Simulation summary

1. MoO3, isolated sheet: HSE03 ionisation energy 9.4 eV
2. Ga3PAs2 (space group P3m1): DFT-r2SCAN hole effective mass (harmonic mean over directions) 0.138 m₀